Calculated properties

triclinic ScTaO$_{4}$ (P-1) | DFT-PBEsol (remark: without LO-TO splitting) | top optical phonon 790 cm⁻¹
Ta4WMo3N8 (C2/m) | DFT (LDA) | density of states within about 0.4 eV of the Fermi level 0.396 states/eV per atom
tetragonal Ba$_{3}$ZrTi$_{2}$O$_{9}$ (P4mm), uniaxially strained by +1.2% along [100] | DFT-PBEsol (remark: doubtful) | hole mass (harmonic mean over directions) 1.278 m_e
orthorhombic SnPb$_{2}$C$_{3}$ (Imm2) | DFT-PBEsol | density 9.014 g/cm³ | mean distance to the nearest neighbour 2.212 Å | lattice constant a 3.667 Å | lattice constant b 11.01 Å | lattice constant c 5.192 Å | mean distance from the Pb site to its 4 nearest neighbours 2.279 Å
Nb$_{2}$InC MAX phase | PET-OMat-S (machine-learned potential) | volume 16 Å³ per atom
MoSiC2 (P3m1) | DFT-PBE | density of states within about 0.2 eV of the Fermi level 0.452 states/eV per atom
Sr2TiSnO6 (I4/m), +0.8% uniaxial strain along [100] | MACE-MPA-0 (machine-learned potential) | volume 13 Å³ per atom
PtPb2 (P31m) | DFT-PBE (remark: doubtful) | density 12.76 g/cm³
orthorhombic Hf$_{2}$ZrGeO$_{8}$ (Pmm2) | DFT-PBEsol | density 8.377 g/cm³ | mean distance to the nearest neighbour 2.003 Å | lattice constant a 3.499 Å | lattice constant b 3.510 Å | lattice constant c 10.47 Å | mean distance from the Ge site to its 4 nearest neighbours 1.963 Å
orthorhombic VTiSi$_{2}$ (Cmmm) | DFT-PBEsol | density of states within about 0.2 eV of the Fermi level 0.635 states/eV per atom | mean Fermi velocity 3.297 10⁵ m/s
L12 PdCu$_{3}$, P4/mmm (form 2) before relaxation | DFT-PBE | density of states within about 0.2 eV of the Fermi level 0.369 states/eV per atom | energy relative to the P4/mmm (form 1) structure 3.14 meV/atom
hexagonal Ga$_{2}$CO (P-6m2) | SevenNet-l3i5 (machine-learned potential) | lowest optical phonon at the zone centre (negative if imaginary) 113.3 cm⁻¹